DFT results

At the r2SCAN+rVV10 level, an unsupported 6-cation-layer ZrO2 (010) slab cleaved from the monoclinic P21/c phase (each surface carrying 1 added HF per 27 Å²) (remark: not checked against measurements) shows an average bond length d_avg between surface OH and its 2 coordinating cations of 2.17 Å and a mean Bader charge qB of surface OH species shared by 2 metal centres of -0.68 e.
At the r2SCAN+rVV10 level, a free-standing (100) film of 6 cation layers cut from polar orthorhombic (Pca21) Hf0.5Zr0.5O2 (polar axis c, Hf and Zr in alternate planes, with 1 HF taken up on each face per 26 Å² cell) (remark: not checked against measurements) shows a mean length of the bonds from OH to its 2 coordinating metal ions at the negative polar termination of 2.16 Å and an average QTAIM charge of OH with 2 cation neighbors at the surface with negative polarization charge of -0.68 e.
At the r2SCAN+rVV10 level, a free-standing (111) film of 8 cation layers cut from polar orthorhombic (Pca21) HfO2 (polar axis c, with 4 H2O taken up on each face and 1 × (H⁺ taken off on the positive face and H⁺ added on the negative face) per 45 Å² cell) (remark: not checked against measurements) shows a mean bond distance to the cations for 2-coordinate OH on the positively polarised face of 2.17 Å, an average QTAIM charge of OH with 2 cation neighbors at the surface with positive polarization charge of -0.69 e, a ⟨d(M–H2O)⟩ for H2O bound to 1 cation on the P+ face of 2.28 Å and a mean q_Bader of H2O bound to 1 cation (P+ surface) of -0.01 e.